DFT results

formula & space group & method & computed band gap [eV] \\
\hline
TlAgSe & Pnma & HSE06 hybrid DFT & 1.18 \\
ZnBeO$_{2}$ & Pna2$_{1}$ & DD-RSH-CAM with spin-orbit coupling & 6.56 \\
NaGe26Te27 & Fm-3m & HSEsol & 0.00 \\
AgC$_{3}$O$_{3}$N$_{2}$H$_{3}$S & P2$_{1}$/c & DD-RSH-CAM with spin-orbit coupling & 7.25 \\